At the r2SCAN ΔSCF on r2SCAN+rVV10 geometries level, a C atom (in CH6AlN2; bonded to 3 H and Al) of the adsorbed product of the step O-AlMe2* + N2H4 → O-AlMe(NHNH2)* + CH4 (earlier: AlMe3 monomer binds at O-H and loses Me as CH4) on (101) surface of α-cristobalite SiO2 with a single-silanol density of 4.9 nm⁻² (coverage 0.61 × 10¹⁴ cm⁻²) (remark: not checked against measurements; the product may have lower forms) shows a C 1s core-level shift with respect to C bound to 3 H and Al in gaseous TMA of -0.13 eV, a ΔBE_initial(C 1s) vs. C bonded to 3 H and Al in AlMe3(g) of 0.39 eV and a ΔEFS(C 1s) vs. C(3 H, Al) in AlMe3(g) of -0.52 eV.
At the harmonic transition-state theory on optB88-vdW//rev-vdW-DF2 level, Rh(CH2CHCH2)(CO)2* → Rh(CO)2* + CH2CHCH2* on CH3-precovered (5.9 nm⁻²) Al/Rh-terminated RhAl(110) (in-plane cell area 1.01 nm²) (remark: the same calculation in rev-vdW-DF2 missed its lab check on clean surfaces' barriers; the barrier may be too high, as the path starts above the reactants' lowest state; the layer rearranges into a higher form than its reference, and a lower one may exist; the saddle is mainly another motion than the bond's breaking; may be too fast, as any rise to the separated fragments isn't counted) shows a 200 °C forward rate constant, log10(k/s⁻¹) of -5.5, a 300 °C forward rate constant, log10(k/s⁻¹) of -2.2, a 400 °C forward rate constant, log10(k/s⁻¹) of 0.1 and a log₁₀ of the reaction probability per gas-surface collision at 300 °C, without blocking by the layer of -4.2.
According to LAK on r2SCAN geometries, a Zn atom (bonded to 4 O; 3.77 Å from the defect) at interstitial H (charge +1; as a hydroxyl; nearest metals Zn at 2.5 Å, In at 2.7 Å, Zn at 3.0 Å, Zn at 3.1 Å and Ga at 3.4 Å) in low-density non-crystalline InGaZnO4 (mass density 5.24 g/cm³) (remark: such values missed their lab check; a learned potential made the glass; includes a lasting rearrangement of the glass) has a ⁶⁷Zn quadrupole coupling C_Q (eQV_zz/h) of -18.2 MHz.
At the r2SCAN ΔSCF on r2SCAN+rVV10 geometries level, a surface Ti atom (bonded to 4 O, and to O of the adsorbate; 1.5 Å below the adsorbate-free surface's top heavy atom) beside reacted butanal (turned into C4H9O2 (with OH from the slab, on Ti)) on hydroxylated anatase TiO2(001) surface (4.7 terminal OH/nm²) (coverage 0.78 × 10¹⁴ cm⁻²) (remark: the real surface's full reconstruction is left out; its calibration, in a metal, may not carry over; other products may be lower; less sure for a transition metal in a compound) shows a binding energy Eb of the titanium 2p3/2 level with respect to the vacuum level of the surface without adsorbates (calibrated to one measured line) of 463.13 eV.
According to transition-state theory on rev-vdW-DF2 with r2SCAN+rVV10's prefactor, a single Zr adatom on 1L-MoSe2 (remark: the same calculation in r2SCAN+rVV10 missed its lab check on barriers; a closer site of lower spin may have been missed; the adatom is metastable, as it's lower once it enters or rearranges the surface) has a hop frequency per pathway in the easiest direction at 25 °C of 990 s⁻¹, a hop frequency per pathway in the easiest direction at 100 °C of 100000 s⁻¹, a hop frequency per pathway in the easiest direction at 250 °C of 1.9e+07 s⁻¹ and a hop frequency per pathway in the easiest direction at 400 °C of 3.5e+08 s⁻¹.
At the rev-vdW-DF2 level, the band of the antisymmetric Si-N stretch of NH bonded to two Si (mixed with the bend of NH bonded to two Si; 9 modes per cell) on β-Si3N4(0001) with 6.0 NH2 and 6.0 NH per nm² (1.5 nm² cell) (remark: not checked against measurements) shows an integrated IR absorption intensity per cell, polarised along the surface normal of 31 km/mol.
According to r2SCAN ΔSCF on r2SCAN+rVV10 geometries, a surface Ti atom (bonded to 5 N and H; 0.1 Å below the adsorbate-free surface's top heavy atom; one of 3 alike) beside the adsorbed product of the step SiH3(NSi2H6) → SiH3* + NSi2H6* on clean TiN(100) (coverage 0.86 × 10¹⁴ cm⁻²) (remark: its lab check passed, but had no case like this; the program warned about the relaxation's electronic state; its calibration, in a metal, may not carry over; the product may have lower forms) has a Ti 2p3/2 core-level binding energy (CLBE, Fermi-level reference, aligned to one measured peak) of 454.77 eV.
At the G0W0@ωB97X-D3(BJ)//ωB97X-D3(BJ) level, gaseous SiCpH3 (name: (cyclopentadienyl)silane) shows a vertical ionization energy from occupied level 13 (counted from the HOMO, degenerate levels as one) of 18.5 eV.
According to r2SCAN, a Ga atom (bonded to 4 O; 3.47 Å from the defect) at interstitial H (charge -1; as H on metal; nearest metals Ga at 1.6 Å, Ga at 1.9 Å, Ga at 2.9 Å, Ga at 3.0 Å and Ga at 3.4 Å) in Ga2O3 with an amorphous structure (remark: not checked against measurements; a learned potential made the glass; usually not the lowest form at this charge; includes a lasting rearrangement of the glass; without the cell's charged background, about 0.2 eV higher per unit of positive charge; with the core hole its sign may differ) has an initial-state Ga 1s core-level binding energy shift relative to the Ga average in the defect-free film of 0.08 eV and an initial-state ΔBE(Ga 1s) vs. the same atom without the defect of -0.14 eV.
According to PBEsol on HSE06 geometries, the (Ca_Al–Ca_Al) defect complex in wurtzite AlN [P63mc, no. 186] (charge -1, spin 1/2, about Cs symmetry, nucleus: Ca with 4 N at 2.18 to 2.24 Å, part of the defect, 2.21 Å from the atom with the most spin) has a CQ(⁴³Ca) of -3.24 MHz and a spin density integrated over the atom's Voronoi cell of 0.037 electrons.
At the LDA level, HfO2 in the polar orthorhombic Pca2_1 structure with La replacing 6.25% of the cations and O vacancies on 1.56% (compensating) and 3.12% (uncompensated) of the O sites (fully relaxed at zero stress, one Hf30La2O61 special quasirandom structure, uniform switching path that exchanges the polar and spacer layers) (remark: the same calculation in r2SCAN+rVV10 missed its lab check; an electronic state is unsure; real films switch at far lower fields) shows an Ec (intrinsic, max. path slope, forward) of 13.1 MV/cm and an Ec,int from the path's maximum slope, backward direction of 8.3 MV/cm.
According to rev-vdW-DF2, the reaction MoF5* + Al* → MoF4* + AlF* on Mo(110) precovered with 14.3 Al per nm² (1.12 nm² cell) (remark: this method missed its lab check on clean surfaces' barriers; an adsorbed state may be short-lived; it may split as it lands) has a ΔE‡ from the separately adsorbed reactants of 0.52 eV.
According to HSE06, the (Sc_Si–Be_Si) defect complex in 4H-SiC (4H polytype, charge 0, spin 1/2, on the quasi-cubic site of Si and the quasi-cubic site of Si, about C1 symmetry, nucleus: Be with 4 C at 1.76 to 1.91 Å, part of the defect, 1.91 Å from the atom with the most spin) has a ⁹Be Fermi contact parameter of 0.20 MHz, a ⁹Be anisotropic hyperfine parameter b (A∥ = a + 2b) of -1.74 MHz, a spin density integrated over the atom's Voronoi cell of 0.116 electrons, an integrated s spin density inside the atomic PAW sphere of 0.001 electrons and a Np↑ − Np↓ in the atom's PAW sphere of 0.044 electrons.
According to r2SCAN+rVV10, interstitial H near the interface of amorphous Al2O3 on SnO(001) (5.3 Å from interface 2 on the SnO side, binds 1 O when charged +1 and 2 Sn when charged -1) (remark: one site in one model; shallow levels aren't counted) has a stable charge state q for EF anywhere in the SnO band gap of 1 e.
At the PBE0-D3(BJ)//ωB97X-D3(BJ) level, the gas-phase dissociative ionization e⁻ + NiF(iPr-amd) → Ni(iPr-amd)⁺ + F + 2 e⁻ (iPr-amd: N,N'-diisopropylacetamidinato) (remark: not checked against measurements) shows a thermodynamic threshold energy at 0 K of 11.11 eV.
At the HSE06 level, interstitial O near the interface of amorphous Al2O3 on β-Ga2O3(-201) (3.3 Å into the amorphous Al2O3 from interface 1, bonded to 3 Al at charge +2, bonded to 3 Al + 1 Ga at charge -2) (remark: one site in one model; shallow levels aren't counted; probably a metastable form; the defect moves or rebonds away from this site; its depth differs with its charge) shows a favoured charge state q at EF = E_VBM of β-Ga2O3 of 2 e and a stable charge with the Fermi level at the CBM of β-Ga2O3 of -2 e.
At the r2SCAN level, gallium diffusing by the vacancy mechanism in cubic Ta [Im-3m, no. 229] (substitutional on the Ta site, paired with V_Ta) shows a Bader charge on Ga at the saddle point of -0.80 e, a magnetic moment of Ga at the transition state of 0 Bohr magnetons, a relaxation volume at the saddle point of -10.5 Å³ and a d_min(Ga-Ta) at the TS of 2.81 Å.
According to r2SCAN ΔSCF on r2SCAN+rVV10 geometries, an F atom (bonded to Mo, and to 2 La of the surface; one of 2 alike) of intact adsorbed MoF6 on bare hexagonal La2O3(0001) (coverage 0.83 per nm²) (remark: its lab check passed, but had no case like this; partly dissociated, with a bond stretched by over 18%; at best metastable, as a reacted form is lower; a bond of the surface opens; a little less sure, as it converged slowly) has a binding energy Eb of the fluorine 1s level with respect to the vacuum level of the surface without adsorbates (calibrated to one measured line) of 689.11 eV.
At the r2SCAN level, monoclinic (P21/c) HfO2 with Sc on 3.12% of the cation sites and H on 1.56% of the anion sites (stress-free, one quasi-random Hf31ScO63H cell) (remark: not checked against measurements) shows an energy difference from the polar Pca2_1 phase, E − E(Pca2_1) of -63.8 meV per formula unit.
According to LAK on r2SCAN geometries, a Zn atom (bonded to 4 O; 3.46 Å from the defect) at interstitial H (charge -1; as H on metal; nearest metals Ga at 1.6 Å, Ga at 2.9 Å, In at 3.0 Å, Zn at 3.5 Å and Ga at 3.5 Å) in In-Ga-Zn oxide (amorphous, 3:2:1 metal atomic ratio) (remark: such values missed their lab check; a learned potential made the glass; usually not the lowest form at this charge) has a ⁶⁷Zn quadrupole coupling C_Q (eQV_zz/h) of 33.6 MHz.
At the HSE06 level, the (In_Ga–B_Ga) defect complex in wurtzite GaN (charge +1, spin 1/2, about C1 symmetry, nucleus: N with 3 Ga at 1.93 Å, with the most spin) shows a Np↑ − Np↓ in the atom's PAW sphere of 0.525 electrons.
At the r2SCAN+rVV10 level, the band of the antisymmetric C-H stretch of CH3 bonded to N (4 modes per cell) at the reacting site after the step SiMe3* → SiMe2* + Me* (earlier: SiMe3(NMe2) dissociates at its bond to NMe2) on clean Al(111) (in-plane cell area of 1.1 nm²) (remark: the product may have lower forms) shows a mean length of the bonds involved in the stretch of 1.095 Å and an axial component of the bond's Cartesian interatomic force constant of 29.0 eV/Å².
According to r2SCAN+rVV10, the reaction HBr(g) → Br(surface) + 1/2 H2(g) on initially bare Nb(110), after adsorbing 6.5 Br per nm² (0.92 nm² cell) (remark: this method missed its lab check) has a mean ΔE_rxn from zero up to this coverage of -2.86 eV.
At the DD-r2SCAN level, the point defect O_i in HfZrO4 [Pc, no. 7] (total spin moment of 0 μB in the +2 charge state and 1 μB in the +1 charge state, with a metastable structure in the +2 charge state) (remark: one charge is never the lowest (negative U); one vibration describes it poorly; the host also self-traps holes; such barriers missed their lab check, and real ones can be far lower) shows a classical barrier for hole capture at charge state +1 (configuration-coordinate diagram) of 0.43 eV.
According to r2SCAN+rVV10, a single Fe adatom on Ti(0001) (remark: this method missed its lab check on metal adatoms; functionals disagree on its spin) has an adsorption energy relative to the free atom (negative = bound) of -3.900 eV.
According to r2SCAN, a self-supporting film (orientation (110), thickness 0.63 nm) of cubic TaC [Fm-3m, no. 225] (4-layer slab) (remark: this method missed its lab check on elements' work functions) has a work function Φ of 4.15 eV.
At the r2SCAN level, Sn at the Ru/TiN coincidence phase boundary, (0001) plane of Ru against the N-terminated (111) plane of TiN (1.01 nm² of interface per solute atom, surface cell ratio 16:13, relative rotation 13.9°, residual TiN strain 0.3% / 0.3%) (remark: this method missed its lab check; an idealized interface, with no sites tried inside the TiN) shows a solute-induced change in the work of separation per solute atom in the Rice-Wang model, solute on the TiN side after fracture (negative = embrittling) of -2.19 eV and an areal change in work of separation caused by the solute (negative if embrittling), solute on the TiN fracture surface of -0.35 J/m².
According to RPBE, Mo self-diffusion along the coincidence interface of Mo(110) with Ti(0001) (15:14 lattice match, 0.4° rotation, strains of 1.4% and -0.6% in Ti) (remark: the same calculation in r2SCAN missed its lab check; an idealized interface; may depend on the cell's width; metastable, as the host can rebuild around the defect; the interface's composition is only metastable; not relaxed in its magnetic state) has an E_f(Mo_i) of -0.61 eV.
At the RPBE//r2SCAN+rVV10 level, a neutral S atom on Si's site in clean Si(001)-(2×1) surface with As as the topmost atomic layer (A = 2.36 nm² per surface cell) (remark: r2SCAN+rVV10 missed its lab check; includes a rearrangement of the surface; may include the trapping of the dopant's carrier) shows a ΔE(9→2), negative when favorable of -0.41 eV, a third-layer segregation energy between the dimer rows, referenced to the ninth layer, negative if favourable of -0.01 eV and a ΔE(9→3) under a dimer row, negative when favorable of -0.18 eV.
According to r2SCAN molecular dynamics, the recoil ejection of HF from the surface of rearranged form of amorphous HfO2 with F, then modified (added HF: 5.0 per nm²) (single trajectory, recoil energy 1.587 eV, whole HF group kicked along the outward surface normal, 1 F–Hf bond to the surface, group's F atom 2.49 Å below the topmost atom, 1.19 nm² cell, 0 K) (remark: may be off, as the trajectory didn't conserve energy well; a learned potential made the glass) has a normal kinetic energy of HF at 136.3 fs of 0.33 eV and a normal kinetic energy of HF at 166.3 fs of 0.25 eV.
According to binary-encounter-Bethe (BEB) theory on Hartree-Fock orbitals with an ωB97M-V threshold, gaseous BrCl (name: bromine monochloride) (remark: this method missed its lab check) has a maximum total electron-impact ionization cross section of 7.17 Å².
At the r2SCAN + harmonic transition-state theory level, Ar migration by the interstitial mechanism in Ni2Si [Pnma] (at rest Ar takes a site of Si and pushes that atom out, in the fastest direction, along [010]) (remark: not checked against measurements; the whole cell distorts with the interstitial, so it may depend much on the cell's size; the small cell strains the interstitial, raising its energy; the small cell strains the saddle, raising its energy; one hop wasn't confirmed by a DFT saddle, so a barrier may be higher; a lower path may have been missed; most of the impurity would be trapped at vacancies, so a measured diffusivity would be lower; reaching this path from the most stable site may cost more) shows a log10 of the diffusion coefficient in m²/s at 100 °C of -18.8, a log10 of the diffusion coefficient in m²/s at 400 °C of -13.6, a log10 of the diffusion coefficient in m²/s at 800 °C of -11.2, an effective activation energy of diffusivity, −kB d(ln D)/d(1/T), at 400 °C of 0.85 eV and a log10 D0 (D0 in m²/s, T = 400 °C) of -7.3.